We ran r2SCAN meta-GGA on W on Ca's site in CaF2 in Fm-3m and found that its W–F nearest-neighbour bond length for charge +1 is 2.11 Å, its off-center distance of the W dopant, charge state +1 is 0.00 Å, its W–F nearest-neighbour bond length for charge 0 is 2.29 Å and its off-center distance of the W dopant, charge state 0 is 0.00 Å.